Simulation summary

1. LaP3O9 [C222_1, No. 20]: r2SCAN mean Bader basin volume (La) 18.2 Å³, mean Bader basin volume (P) 2.9 Å³, mean Bader basin volume (O) 16.7 Å³
2. TiTaCuAu [P4mm, No. 99]: r2SCAN electrons per atom (filled shells, Au 5d) 9.5, band centre from the Fermi level (filled shells, Au 5d) -5.64 eV
3. La2NI3 [C2/m, No. 12]: r²SCAN+rVV10 hole mass (along b) 1.4 m_e, hole mass (at 25° from [101]) 5.8 m_e, hole mass (at 3° from [10−1]) 14 m_e
4. Sr2NdBiO6 [P2_1/c, No. 14]: r2SCAN distance to the next valence band 0.00 eV
5. Ca2CuO2Cl [R-3m, No. 166]: r2SCAN formation energy -2.44 eV per atom
6. KNiNpSe3 [P2_1/m, No. 11]: r²SCAN+rVV10 volume 27.4 Å³ per atom
7. ScNi2Ga3 [P6/mmm]: r2SCAN nearest neighbours (Ni–Ga) 2.45 Å, nearest neighbours (Sc–Ni) 2.92 Å
8. LaGaGe [P3m1, No. 156]: r2SCAN mean interband ε2 from 800 to 2500 nm 34
9. Na3MnTi2Te6 [C2/m, No. 12]: r²SCAN+rVV10 electrons per atom (filled shells, Te 5p) 4.8, band centre from the valence band top (filled shells, Te 5p) -2.79 eV
10. Rb2SnI2Br4 [I4/m, No. 87]: r²SCAN+rVV10 elastic constant (C11) 25.6 GPa, elastic constant (C12) 5.0 GPa, elastic constant (C13) 12.1 GPa, elastic constant (C33) 23.8 GPa, elastic constant (C44) 6.0 GPa, elastic constant (C66) 3.8 GPa
11. Ba2MoO5 [Pna2_1, No. 33]: r²SCAN shifted to the HSE06 gap refractive index at long wavelengths 2.13, electronic permittivity 4.52, refractive index at 589 nm 2.19, birefringence at long wavelengths 0.041, birefringence at 589 nm 0.046, Abbe number 23
12. ordered W0.75Mo0.25Te0.5Se1.5 [P-6m2, No. 187]: r²SCAN+rVV10 hole mass (in the ab plane) 0.61 m_e
13. GaAl4 [R-3m]: r2SCAN formation energy 0.04 eV per atom
14. Cr2Ni9Sb [P4/mmm]: r2SCAN resistivity times mean free path along worst axis 26.4 ×10⁻¹⁶ Ω m², spin polarisation of current 58 %
15. Y2Zr2O7 pyrochlore: r²SCAN + spin-orbit coupling valence spin splitting 0.00 meV, valence spin splitting coefficient α 0.00 eV Å, conduction spin splitting 0.00 meV, conduction spin splitting coefficient α 0.00 eV Å
16. Ba5V3O12Cl apatite: r2SCAN shear modulus 29.5 GPa, Young's modulus 76.1 GPa, Poisson ratio 0.29, density 4.71 g/cm³, hydrostatic bulk modulus 60.3 GPa, universal anisotropy index 0.07